DFT results

- Ta4Au in I4/m: EAM (force field) (remark: doubtful: it relaxed to a cell whose proportions differ from the given one's by over 8%) GH 56.50 GPa, Hill Young's modulus EH 152.2 GPa, C11 241.9 GPa, C12 120.4 GPa, C13 138.9 GPa, C33 212.2 GPa
- Mn1 O4 Pt1 in C2/m: SevenNet-l3i5+D3(BJ) (machine-learned potential) GH 40.17 GPa, Hill Young's modulus EH 99.04 GPa, νH 0.233
- Bi2 Li2 O2 S1 Se1 in P4mm: rev-vdW-DF2 GH 35.65 GPa, Hill Young's modulus EH 90.98 GPa, C11 135.8 GPa, C12 55.44 GPa, C13 40.20 GPa
- Y3In3ZrTe8 in R-3m: PBEsol GH 21.94 GPa, Hill Young's modulus EH 52.17 GPa, C11 57.12 GPa, C12 12.00 GPa, C13 15.85 GPa, C33 50.12 GPa
- Cd2Zn2STe3 in R3m, on the lattice of Mg2Zn2STe3: PBEsol GH 16.95 GPa, Hill Young's modulus EH 45.84 GPa, C11 73.70 GPa, C12 38.36 GPa, C13 37.40 GPa, C33 95.02 GPa
- Bi5 P1 Sc6 in C2/m: PET-MAD-S 1.6 (machine-learned potential) GH 33.06 GPa, Hill Young's modulus EH 84.75 GPa, νH 0.282, longitudinal wave velocity of the polycrystalline aggregate 3.878 km/s, transverse elastic wave velocity in the polycrystal 2.137 km/s, θD from elastic constants 240.2 K
- Ag1 Cl1 H2 O1 in Pmma: PBEsol GH 5.39 GPa, Hill Young's modulus EH 15.43 GPa, νH 0.430, longitudinal wave velocity of the polycrystalline aggregate 3.295 km/s, transverse elastic wave velocity in the polycrystal 1.155 km/s
- Co2 Rh3 Ru1 in P3m1: PET-OMat-S (machine-learned potential) GH 128.4 GPa, Hill Young's modulus EH 324.3 GPa, C11 437.5 GPa, C12 145.9 GPa, C13 112.3 GPa, C33 433.0 GPa
- Co5 Pt1 Ta1 Ti1 in Pmm2: PBEsol GH 147.9 GPa, Hill Young's modulus EH 373.3 GPa, νH 0.262, longitudinal wave velocity of the polycrystalline aggregate 6.056 km/s, transverse elastic wave velocity in the polycrystal 3.437 km/s, θD from elastic constants 498.1 K
- Mn2NiSi in I4/mmm: PBEsol GH 97.18 GPa, Hill Young's modulus EH 255.6 GPa, C11 413.5 GPa, C12 98.11 GPa, C13 187.7 GPa, C33 301.5 GPa
- Mg1 Se4 Y2 in I-4: PET-OMat-S+D3(BJ) (machine-learned potential) GH 3.41 GPa, Hill Young's modulus EH 9.74 GPa, C11 23.41 GPa, C12 22.61 GPa, C13 19.48 GPa, C33 29.55 GPa
- Al8N7As in Fmm2: PBEsol GH 97.10 GPa, Hill Young's modulus EH 245.0 GPa, νH 0.262, hardness (Vickers, empirical estimate) 14.66 GPa, longitudinal wave velocity of the polycrystalline aggregate 9.303 km/s
- SnO2 in Fd-3m: PBEsol GH 54.43 GPa, Hill Young's modulus EH 135.6 GPa, C11 137.6 GPa, C12 64.28 GPa, C44 70.95 GPa; vs expt.: SnO2 (P42/mnm): Young's modulus = 263 GPa (298 K); SnO2 (rutile, P42/mnm): shear modulus = 101.8 GPa
- C4 Mo1 V5 in P4/m: SevenNet-l3i5 (machine-learned potential) GH 53.29 GPa, Hill Young's modulus EH 148.2 GPa, C11 320.2 GPa, C12 214.4 GPa, C13 145.1 GPa, C33 381.0 GPa
- Ag1 Mg2 Sc1 in I4/mmm: PET-OMat-S (machine-learned potential) GH 21.89 GPa, Hill Young's modulus EH 57.60 GPa, C11 100.7 GPa, C12 18.77 GPa, C13 43.61 GPa, C33 59.37 GPa
- Co3 Fe3 Mn1 Pt1 in P4mm: PET-OMat-S (machine-learned potential) (remark: not the ground state) GH 42.96 GPa, Hill Young's modulus EH 116.6 GPa, C11 159.8 GPa, C12 126.6 GPa, C13 122.0 GPa, C33 161.8 GPa
- Co2PtNi4 in Imm2: EAM (force field) GH 67.93 GPa, Hill Young's modulus EH 181.6 GPa, νH 0.337, longitudinal wave velocity of the polycrystalline aggregate 4.918 km/s, transverse elastic wave velocity in the polycrystal 2.439 km/s, θD from elastic constants 362.3 K
- Nb1 Pd2 in Immm: PET-OMat-S (machine-learned potential) GH 72.08 GPa, Hill Young's modulus EH 191.1 GPa, νH 0.325, longitudinal wave velocity of the polycrystalline aggregate 5.128 km/s, transverse elastic wave velocity in the polycrystal 2.610 km/s, θD from elastic constants 345.6 K
- Ba1 F6 Os1 in R-3m: SevenNet-l3i5 (machine-learned potential) GH 14.77 GPa, Hill Young's modulus EH 39.98 GPa, C11 60.32 GPa, C12 35.70 GPa, C13 32.65 GPa, C33 92.67 GPa
- Ag2 Cu1 Sn4 in C2/m: PET-OMat-S (machine-learned potential) GH 12.71 GPa, Hill Young's modulus EH 35.49 GPa, νH 0.396, longitudinal wave velocity of the polycrystalline aggregate 3.057 km/s, transverse elastic wave velocity in the polycrystal 1.271 km/s, θD from elastic constants 151.1 K
- In4Te2SeS in R3m: rVV10 GH 13.27 GPa, Hill Young's modulus EH 34.30 GPa, C11 54.99 GPa, C12 19.32 GPa, C13 17.19 GPa, C33 36.04 GPa
- Ca2 Te3 Zn1 in Immm: PET-OMAD-S (machine-learned potential) GH 19.65 GPa, Hill Young's modulus EH 51.44 GPa, νH 0.309, longitudinal wave velocity of the polycrystalline aggregate 3.718 km/s, transverse elastic wave velocity in the polycrystal 1.955 km/s, θD from elastic constants 213.2 K
- Al4 As1 N1 P2 in Pm: r²SCAN GH 56.08 GPa, Hill Young's modulus EH 141.8 GPa, νH 0.265, hardness (Vickers, empirical estimate) 8.467 GPa, longitudinal wave velocity of the polycrystalline aggregate 7.650 km/s
- Hg3 Mg3 Se4 Te2 in P3m1: PBEsol GH 13.29 GPa, Hill Young's modulus EH 36.28 GPa, C11 68.29 GPa, C12 37.27 GPa, C13 30.71 GPa, C33 68.38 GPa